Simulation summary

| compound | system | theory | remark | result |
|---|---|---|---|---|
| amorphous WO3 with 4.1 OH per nm² (a model of tungsten's native oxide), carrying the product of Ru(PhEt)(Et-chd) → Ru(PhEt)* + Et-chd | H2 adsorbed, lateral cell area: 1.46 nm² | r2SCAN+rVV10 | one patch of a glass that a learned potential made; the precursor's own reaction is doubtful | difference in cell dipole moment, after minus before adsorption (positive if its positive end points outward) -0.01 e Å; zero-point energy correction to the adsorption energy 0.06 eV; harmonic entropy change of adsorption, ΔS_ads(250 °C, 1 bar) -80 J/(mol K) |
| bare W(110) | H2 adsorbed on a full inhibitor layer of pyrrole (bound by pyrrole → C4H4N* + ½ H2; 4.7 per nm²), 1.48 nm² cell | r2SCAN+rVV10 | - | difference in cell dipole moment, after minus before adsorption (positive if its positive end points outward) -0.04 e Å; adsorption-induced work function change 0.05 eV; zero-point energy correction to the adsorption energy 0.14 eV; harmonic entropy change of adsorption, ΔS_ads(250 °C, 1 bar) -122 J/(mol K) |
| amorphous HfO2 with 6.7 OH per nm² | Si3H8 adsorbed, 1.19 nm² cell | r2SCAN+rVV10 | one patch of a glass that a learned potential made | difference in cell dipole moment, after minus before adsorption (positive if its positive end points outward) 0.02 e Å; zero-point energy correction to the adsorption energy 0.03 eV; harmonic entropy change of adsorption, ΔS_ads(250 °C, 1 bar) -170 J/(mol K) |
| clean Co(0001) surface | Co(CO)3(NO) adsorbed, lateral cell area: 0.84 nm² | r2SCAN+rVV10 | - | difference in cell dipole moment, after minus before adsorption (positive if its positive end points outward) -0.22 e Å; adsorption-induced work function change 0.48 eV; zero-point energy correction to the adsorption energy -0.07 eV; harmonic entropy change of adsorption, ΔS_ads(250 °C, 1 bar) -203 J/(mol K) |
| TiN(111) capped by 1 ML O in the next-layer N positions, with one in three O bearing H | bis(acetylacetonato)dicarbonylruthenium adsorbed, lateral cell area: 1.62 nm² | r2SCAN+rVV10 | - | difference in cell dipole moment, after minus before adsorption (positive if its positive end points outward) -0.12 e Å; adsorption-induced work function change 0.14 eV; zero-point energy correction to the adsorption energy 0.05 eV; harmonic entropy change of adsorption, ΔS_ads(250 °C, 1 bar) -262 J/(mol K) |
| hydroxylated (0001) surface of hexagonal La₂O₃ with 10.0 OH groups per nm² | tetrakis(dimethylamido)hafnium adsorbed, lateral cell area: 1.20 nm² | r2SCAN+rVV10 | includes a rearrangement of the surface; the slab has a lower form; the surface has many forms, and lower ones may exist | difference in cell dipole moment, after minus before adsorption (positive if its positive end points outward) -0.46 e Å; zero-point energy correction to the adsorption energy 0.18 eV; harmonic entropy change of adsorption, ΔS_ads(250 °C, 1 bar) -324 J/(mol K) |
| methylated amorphous SiO₂ as a model for SiOCH, with 2.8 Si–CH₃ nm⁻² and 1.4 OH nm⁻² | H2 adsorbed on a full inhibitor layer of butyltrihydroxysilane (bound by Si(nBu)(OH)3 → SiC4H11O3* + H*; 2.8 per nm²), lateral cell area: 1.45 nm² | r2SCAN+rVV10 | one patch of a glass that a learned potential made; the slab may have a lower form | difference in cell dipole moment, after minus before adsorption (positive if its positive end points outward) 0.05 e Å; zero-point energy correction to the adsorption energy 0.05 eV; harmonic entropy change of adsorption, ΔS_ads(250 °C, 1 bar) -65 J/(mol K) |
| clean Cu(111) surface | H2O adsorbed on a full inhibitor layer of butanoic acid (bound by nPrCOOH → C4H7O2* + ½ H2; 6.1 per nm²), lateral cell area: 1.48 nm² | r2SCAN+rVV10 | includes a rearrangement of the surface | difference in cell dipole moment, after minus before adsorption (positive if its positive end points outward) 0.12 e Å; adsorption-induced work function change -0.14 eV; zero-point energy correction to the adsorption energy 0.14 eV; harmonic entropy change of adsorption, ΔS_ads(250 °C, 1 bar) -164 J/(mol K) |
| amorphous Al2O3 with 7.2 OH per nm², carrying the product of O-H* + Ru(acac)2(CO)2 → O-Ru(acac)(CO)2* + Hacac | H2 adsorbed, 2.22 nm² cell | r2SCAN+rVV10 | one patch of a glass that a learned potential made; the slab has a lower form | difference in cell dipole moment, after minus before adsorption (positive if its positive end points outward) 0.58 e Å; zero-point energy correction to the adsorption energy 0.17 eV; harmonic entropy change of adsorption, ΔS_ads(250 °C, 1 bar) -123 J/(mol K) |
| amorphous Si3N4 with 4.3 F and 4.3 NH per nm² | bis(ethylcyclopentadienyl)ruthenium adsorbed, 1.16 nm² cell | r2SCAN+rVV10 | crowded by its periodic images; one patch of a glass that a learned potential made; the slab has a lower form | difference in cell dipole moment, after minus before adsorption (positive if its positive end points outward) 0.15 e Å; zero-point energy correction to the adsorption energy 0.01 eV; harmonic entropy change of adsorption, ΔS_ads(250 °C, 1 bar) -180 J/(mol K) |
| clean Ru(101̄0) surface | MoF6 adsorbed, lateral cell area: 0.92 nm² | r2SCAN+rVV10 | r2SCAN+rVV10's magnetism here may be an artefact | difference in cell dipole moment, after minus before adsorption (positive if its positive end points outward) -0.74 e Å; adsorption-induced work function change 1.47 eV; zero-point energy correction to the adsorption energy 0.01 eV; harmonic entropy change of adsorption, ΔS_ads(250 °C, 1 bar) -184 J/(mol K) |
| Si(100)-(2×1), with one H on each dimer atom, carrying the product of Mo(C6H6)2 → Mo(C6H6)* + C6H6 | H2 adsorbed, lateral cell area: 1.18 nm² | r2SCAN+rVV10 | a bond of the adsorbed molecule is much longer than in the gas; the precursor's own reaction is doubtful | difference in cell dipole moment, after minus before adsorption (positive if its positive end points outward) 0.27 e Å; zero-point energy correction to the adsorption energy 0.15 eV; harmonic entropy change of adsorption, ΔS_ads(250 °C, 1 bar) -126 J/(mol K) |
| amorphous MoO₃ with 4.1 OH/nm² (model of the native oxide on Mo) | bis(cyclopentadienyl)ruthenium adsorbed, lateral cell area: 1.46 nm² | r2SCAN+rVV10 | a structure isn't fully relaxed; an electron probably moves on adsorption; one patch of a glass that a learned potential made; the adsorbed molecule is an ion | difference in cell dipole moment, after minus before adsorption (positive if its positive end points outward) 1.33 e Å; zero-point energy correction to the adsorption energy 0.03 eV; harmonic entropy change of adsorption, ΔS_ads(250 °C, 1 bar) -151 J/(mol K) |
| amorphous TiO₂ with 4.1 OH/nm² after O-H* + Mo(cht)(CO)₃ → O-Mo(CO)₃(cht·H)* | H2 adsorbed, lateral cell area: 1.46 nm² | r2SCAN+rVV10 | one patch of a glass that a learned potential made | difference in cell dipole moment, after minus before adsorption (positive if its positive end points outward) -0.01 e Å; zero-point energy correction to the adsorption energy 0.10 eV; harmonic entropy change of adsorption, ΔS_ads(250 °C, 1 bar) -98 J/(mol K) |
| clean Mo(110) surface | WCl5 adsorbed, lateral cell area: 1.12 nm² | r2SCAN+rVV10 | - | difference in cell dipole moment, after minus before adsorption (positive if its positive end points outward) -0.46 e Å; adsorption-induced work function change 0.69 eV; zero-point energy correction to the adsorption energy 0.01 eV; harmonic entropy change of adsorption, ΔS_ads(250 °C, 1 bar) -194 J/(mol K) |
| clean TiSi₂(001) with the C54 structure | (benzene)(1,3-cyclohexadiene)ruthenium adsorbed, lateral cell area: 1.57 nm² | r2SCAN+rVV10 | the adsorbed molecule has a nearly broken bond; the slab has a lower form | difference in cell dipole moment, after minus before adsorption (positive if its positive end points outward) 0.12 e Å; adsorption-induced work function change -0.17 eV; zero-point energy correction to the adsorption energy -0.05 eV; harmonic entropy change of adsorption, ΔS_ads(250 °C, 1 bar) -213 J/(mol K) |